Simulation summary

We ran PBEsol on a (010)-oriented surface of ordered Hf0.5Ti0.5Si (space group Pmc2_1) (15.3 Å thick) and found that its mean NN distance is 2.502 angstrom, its film thickness t from the outermost nuclear positions is 14.35 angstrom and its closest atom–atom distance is 2.374 angstrom.
When Ga substituting for Al in B2 NiAl (space group Pm-3m) (3.12% Ga) is calculated with r2SCAN, the cell length a is 2.864 angstrom, the average distance from the dopant site to its 8 nearest neighbors is 2.480 angstrom and the volume change per atom is 0.082 %.